Computed values

compound; method; remark; energy relative to the I-4m2 phase [meV per atom]
zincblende SiGe; GGA-PBE; doubtful: it includes the strain energy of another functional's geometry; 6.54